Calculated properties

Mo6Co7 mu phase
functional: optB88-vdW
net magnetic moment μ: 0.16 μB/atom

Sr2MnReO6 in Fm-3m, No. 225
functional: r2SCAN
remark: doubtful
net magnetic moment μ: 0.28 μB/atom
experiment: Sr2MnReO6 (double perovskite, P21/c): saturation moment per atom = 0.28 μB (4.2 K, at 5 T)

LiFeSn2O6 in R3, No. 146, moments aligned ↑↑↓
functional: r2SCAN
net magnetic moment μ: 0.17 μB/atom

Co5Ge3 in Cmmm, +2.4% biaxial strain in the (010) plane
functional: PBEsol
net magnetic moment μ: 0.12 μB/atom

mu-Nb6Co7, under 20 GPa
functional: vdW-DF2
net magnetic moment μ: 0.03 μB/atom

Ca2Co3As4 in P4mm, No. 99
functional: BLYP
net magnetic moment μ: 0.10 μB/atom

Cs2MnCl5Br in I4mm, No. 107, 120° magnetic spiral
functional: PBEsol+U
net magnetic moment μ: 0.00 μB/atom

uranium diantimonide (USb2) in P4/nmm, No. 129
functional: HSE06
remark: not the ground state
net magnetic moment μ: 0.68 μB/atom

Mn8Al in I4/mmm
functional: PBEsol
net magnetic moment μ: 0.57 μB/atom

RuCo2NiSi2 in P3m1, No. 156
functional: PBEsol
net magnetic moment μ: 0.14 μB/atom

LaMn2In2B in P4/mmm, No. 123, at the lattice parameters of LaRu2In2B
functional: LDA
net magnetic moment μ: 0.65 μB/atom

BaV2SnO6 in P4/mmm, No. 123
functional: HSE06
net magnetic moment μ: 0.20 μB/atom